{"formula": "BaSnGe2", "sg": "Cmcm, #63", "xc": "DFT (r2SCAN)", "remark": "doubtful: it includes the strain energy of another functional's geometry", "ΔE_f [eV per atom]": -0.3}
{"formula": "Si6CGe5", "sg": "Cm, #8", "xc": "DFT (PBE)", "atomic volume [Å³/atom]": 20}
{"formula": "TaMoS2Se2", "sg": "R3m, #160", "case": "Sb at the Se position (next to 3 Mo), 1 of 8 replaced", "xc": "PBE+D3(BJ)", "remark": "doubtful", "near-Fermi-level density of states (DOS, window half-width ≈ 0.4 eV) [states/eV per atom]": 0.466}
{"formula": "Si2CGe", "sg": "R3m", "case": "(11-20) surface, 5.0 Å film", "xc": "DFT (r2SCAN)", "remark": "doubtful: the cells may differ in a second way, such as a distortion that only some of them made, so their differences needn't come from the stated change", "specific surface energy [J m⁻²]": 0.9}